Simulation summary

| Compound | Symmetry | Functional | Result | measured |
|---|---|---|---|---|
| Ag₃Mn₃VS₈ | No. 166 | r2SCAN with spin–orbit coupling | m_orb(Ag) for M ∥ c 0.009 Bohr magnetons; m_orb(Mn) for M ∥ c -0.001 Bohr magnetons; m_orb(V) for M ∥ c -0.042 Bohr magnetons; orbital moment of Ag for a-axis magnetisation 0.012 Bohr magnetons; orbital moment of Mn for a-axis magnetisation -0.002 Bohr magnetons; orbital moment of V for a-axis magnetisation -0.035 Bohr magnetons | - |
| GaP₂O₆F | No. 15 | DFT (r2SCAN) | per-atom electron population of the occupied Ga(4s) states 0.5; mean energy of the filled gallium 4s states measured from the valence band edge -7.20 eV; per-atom electron population of the occupied Ga(4p) states 0.7; mean energy of the filled gallium 4p states measured from the valence band edge -4.73 eV; per-atom electron population of the occupied P(3p) states 1.1; mean energy of the filled phosphorus 3p states measured from the valence band edge -5.78 eV | - |
| Rb₂Se₂O₇ | No. 15 | DFT (r2SCAN) | effective mass of electrons at an angle of 2° to [101] 0.61 m₀; me* along b 0.86 m₀; effective electron mass at 25° to the c direction 0.87 m₀ | - |
| YCoGa3 | Pm-3m | DFT (r2SCAN) | plasma frequency 2.56 eV; RMS Fermi velocity 3.47 ×10⁵ m/s; resistivity–mean free path product (ρλ) 28.5 ×10⁻¹⁶ Ω m²; transport spin polarization -21 % | - |
| Ta₂O₅ | No. 55 | r2SCAN shifted to the HSE06 gap | RI at 589 nm (along a) 1.86; index of refraction along b at a wavelength of 589 nm 1.95; real part of the refractive index for E ∥ c at 589 nm 1.95 | Ta2O5 (phase not stated): refractive index = 2.28 (at 400 nm), refractive index = 2.27 (at 488 nm) |
| EuCr2As2 | I4/mmm | DFT (r2SCAN) | europium electric field gradient (Vzz) -2.87 ×10²¹ V/m²; asymmetry parameter η of the Eu EFG tensor 0.20; Eu quadrupolar coupling magnitude 62.8 MHz; Eu NQR frequency ν_NQR (highest line) 18.7 MHz; chromium electric field gradient (Vzz) 2.16 ×10²¹ V/m²; asymmetry parameter η of the Cr EFG tensor 0.26 | - |
| TaPd₅Al₂ | No. 139 | DFT (r2SCAN) | shortest Pd–Al distance 2.61 angstrom; Pd–Pd nearest-neighbor distance 2.79 angstrom; shortest Ta–Pd distance 2.79 angstrom | - |
| LaCu₂GaAl | No. 129 | DFT (r2SCAN) | Bader partial charge averaged over La sites 1.51 e; Bader partial charge averaged over Cu sites -1.14 e; Bader partial charge averaged over Ga sites -0.19 e; Bader partial charge averaged over Al sites 0.95 e | - |
| K₂HgF₆ | No. 164 | DFT (r2SCAN) | me* 4.20 m₀ | - |
| CoGaAl | No. 62 | DFT (r2SCAN) | plasma frequency 3.63 eV; RMS Fermi velocity 4.11 ×10⁵ m/s; resistivity–mean free path product (ρλ) 16.0 ×10⁻¹⁶ Ω m²; plasma frequency along the direction where it is lowest 2.85 eV; maximum plasma frequency 4.69 eV; ρ × λ (best axis) 9.30 ×10⁻¹⁶ Ω m² | - |
| SrNi₄As₃ | No. 123 | DFT (r2SCAN) | Ni quadrupolar coupling magnitude 4.77 MHz; Ni NQR frequency ν_NQR (highest line) 2.48 MHz | - |
| C₁₅H₂₄Cl₂FeN₂₄O₈ | No. 146 | r2SCAN+rVV10 | bulk modulus B0 15 GPa | - |